Calculated properties

LiLu2NbO6 in R3, No. 146, cell parameters taken from LiSc2NbO6 by DFT-PBEsol => lowest optical phonon at the zone centre (negative if imaginary) 117.8 cm⁻¹, mean electronic relative permittivity 4.629, long-wavelength refractive index (mean over directions) 2.151, birefringence (extraordinary less ordinary index) -0.045
CsScS2O8 in P-3m1, No. 164, cell parameters taken from RbScS2O8 by DFT-r2SCAN => lowest optical phonon at the zone centre (negative if imaginary) -98.83 cm⁻¹, mean electronic relative permittivity 2.589, long-wavelength refractive index (mean over directions) 1.609; vs expt.: unstrained CsScS2O8 (trigonal, anhydrous alum type, P321): refractive index 1.563 (single crystal, at 589 nm, along c)
NaSnH in P21/m, No. 11 by DFT-r2SCAN => lowest optical phonon at the zone centre (negative if imaginary) 85.13 cm⁻¹
CoPt in Pmma, No. 51 by MACE-MPA-0 (machine-learned potential) => lowest optical phonon at the zone centre (negative if imaginary) 75.75 cm⁻¹
GeO2 in I41/amd, No. 141 by HISS => lowest optical phonon at the zone centre (negative if imaginary) 214.1 cm⁻¹
CaSn2As in P4/mmm, on the lattice of CaSn2Sb by DFT-HSE06 => lowest optical phonon at the zone centre (negative if imaginary) -44.84 cm⁻¹
MgZnTe2 in I-42d, +1% biaxial strain in the (110) plane by DFT (LDA) => lowest optical phonon at the zone centre (negative if imaginary) 48.78 cm⁻¹
Ga2SeS in R3m, No. 160, -1% [1-100] uniaxial strain by r²SCAN+D3(BJ) => lowest optical phonon at the zone centre (negative if imaginary) 19.72 cm⁻¹
N2SeS2O2 in C2/c, at 1.5 GPa by HSE06+D3(BJ) => lowest optical phonon at the zone centre (negative if imaginary) 38.69 cm⁻¹
MgCuP in P-62m by DFT-PBEsol => lowest optical phonon at the zone centre (negative if imaginary) 91.08 cm⁻¹
NbNi in P4/mmm, No. 123, cell parameters taken from VNi by PET-OMat-S (machine-learned potential) => lowest optical phonon at the zone centre (negative if imaginary) 249.4 cm⁻¹
Lu2AsBi in R-3m, No. 166, (0001) plane strained biaxially by +2.4%, remaining dimensions unchanged by DFT-HSE06 => lowest optical phonon at the zone centre (negative if imaginary) 75.59 cm⁻¹
SrMgZnAl in F-43m, No. 216, external pressure of 1.5 GPa by DFT-PBEsol => lowest optical phonon at the zone centre (negative if imaginary) 111.2 cm⁻¹
Ni3Si in Fm-3m, No. 225 by HISS => lowest optical phonon at the zone centre (negative if imaginary) 207.1 cm⁻¹
AgAl2AsSe2 in I-4m2 by PET-OMAD-S (machine-learned potential) => lowest optical phonon at the zone centre (negative if imaginary) 48.42 cm⁻¹
YAu2Si2 in I4/mmm, No. 139, cell parameters taken from YCu2Si2 by PET-OMat-S (machine-learned potential) => lowest optical phonon at the zone centre (negative if imaginary) 77.74 cm⁻¹